Rb4MnCl6 (space group R-3c) by r2SCAN+U+rVV10 → shear modulus 12 GPa, E 29 GPa
La11CoNiSb10Te (space group P1) by r²SCAN → shear modulus 34 GPa, E 85 GPa
CoFe5GeP2 (space group #6) by r²SCAN → shear modulus 65 GPa, E 164 GPa
Mn6GeSi (space group P4/mmm) by r²SCAN → shear modulus 93 GPa, E 228 GPa